Simulation summary

compound, symmetry, theory, remark, E_form [eV atom⁻¹]
NbAu2Zn3, P4/mmm, HSE06 hybrid DFT, doubtful: it includes the strain energy of another functional's geometry, -0.18
orthorhombic Ga5NPAs3, Imm2, r2SCAN meta-GGA, -, -0.33
orthorhombic PdPb4, Ccce, PET-OMAD-S (machine-learned potential), -, -0.13
Al2NP, R3m, r2SCAN meta-GGA, -, -0.83